Computed values

Calculations on ordered Sr2Zn0.5Mg0.5 (P4/mmm, #123) with HSE12s yield a bulk elastic modulus of 16 GPa.
Calculations on MnP2V3 (I4mm, #107) with HSE06 yield a calculated Eg of 0.00 eV.
With GFN1-xTB (tight binding), we obtain for ordered Si0.5Ge0.125Sn0.375 (Pmm2, #25) (remark: without LO-TO splitting) a maximum zone-center phonon frequency (no LO-TO splitting) of 475 cm-1.
With HSE06, we obtain for Ba2LaO6Ta (R-3, #148) (+1.6% uniaxial deformation along [1-100]) (remark: doubtful: the cells may differ in a second way, such as a distortion that only some of them made, so their differences needn't come from the stated change) a calculated minimum direct band gap of 5.220 eV and a uniaxial normal stress (compression negative) of 1.847 GPa.
Calculations on PoGa2S4 (I4/m) (+1.2% biaxial strain in the (001) plane) with PBEsol yield a volume per atom of 24.0 Å³/atom.
With r2SCAN, we obtain for Co4FeMn (P6/mmm, #191) (uniaxially strained by +2.4% along [0001], zero transverse strain) (remark: doubtful) a calculated Eg of 0.00 eV.
Calculations on PtS (P42/m) (+1.5% biaxial strain in the (001) plane, other dimensions held) with LDA (remark: doubtful: the gap is so narrow that the bands may be crossed or inverted) yield a calculated Eg of 0.14 eV. In experiments on unstrained PtS (tetragonal, B17, P42/mmc), the optical gap is 0.8 eV (polycrystal).
Calculations on ordered AgBr0.5Cl0.5 (Cmmm, #65) (with the lattice vectors of Na2BrCl) with r2SCAN yield a calculated minimum direct band gap of 1.775 eV.
With r2SCAN, we obtain for Au2HgS2Se2Si (C2, #5) a theoretical density of 6.781 g cm⁻³, an average nearest-neighbor distance of 2.282 angstrom, a lattice constant a of 12.13 angstrom, a unit-cell edge length b of 5.989 angstrom, a cell parameter along the c axis of 6.456 angstrom and an angle β between the conventional lattice vectors a and c of 118.1 °.
With PBEsol, we obtain for KSiO2H (Cmcm) (on the lattice of KCO2H) an average nearest-neighbor distance of 1.747 angstrom and a mean Si-site bond distance (CN = 3) of 1.528 angstrom.
Calculations on Ag2CdSSe3Sn (Cm, #8) with LDA (remark: doubtful: it includes the strain energy of another functional's geometry) yield a formation energy from the elements of -0.27 eV per atom.
Calculations on Rh2Ta (Cmmm, #65) with PBEsol yield a volume per atom of 14.7 Å³/atom.
With r2SCAN, we obtain for Al2In3PSb4 (R3m, #160) ((0001)-plane biaxial strain: +3%) a lattice constant a of 4.572 angstrom, a cell parameter along the c axis of 53.41 angstrom, a theoretical density of 4.722 g cm⁻³, an average nearest-neighbor distance of 2.676 angstrom, a shortest P–X distance (X in the first shell) of 2.364 angstrom and a d_max from P to its first coordination shell of 2.729 angstrom.
Calculations on LiO4RbW (I-4, #82) with PET-OMAD-S (machine-learned potential) yield a minimum optical phonon frequency ω_min at the Γ point (imaginary modes negative) of 64.15 cm-1.
Calculations on AgSnTi (F-43m, #216) (with the lattice vectors of ScAgSn) with OFR2 yield a mean density of states in a window of roughly ±0.2 eV centred on EF of 1.468 states/eV per atom, a ⟨vF⟩ of 1.107 10⁵ m/s, a spin polarization near the Fermi level of 84.35 % and a maximum local spin moment of 0.802 Bohr magnetons.
With PET-MAD-S 1.6+D3(BJ) (machine-learned potential), we obtain for calcium chloride iodide (CaICl) (C2/m, #12) a volume per atom of 33.8 Å³/atom.
Calculations on Au2Cu (I4/mcm) with LDA (remark: doubtful) yield a mean density of states in a window of roughly ±0.2 eV centred on EF of 0.330 states/eV per atom.
With PET-MAD-S 1.6 (machine-learned potential), we obtain for B2Li2SSeTe2 (C2, #5) a bulk elastic modulus of 47 GPa.
With PBEsol, we obtain for BeS6Zn5 (P3m1, #156) a calculated minimum direct band gap of 2.399 eV.
With MACE-MPA-0 (machine-learned potential), we obtain for Cd2CuInSe4 (Cm, #8) a formation energy from the elements of -0.51 eV per atom.
With PBEsol+U, we obtain for Zn2ZrO4 (C2/m) a me* of 0.36 mₑ.
Calculations on BaCuIn (P-6m2) with LDA yield a volume per atom of 27.5 Å³/atom.
With PBEsol, we obtain for Au2Cs2Mg2SSe3 (Cm, #8) a mean clamped-ion dielectric constant of 5.318 and a direction-averaged n(0) of 2.306.
Calculations on Au2CaSSiTe3 (Cm, #8) with PBEsol yield a me* of 0.10 mₑ.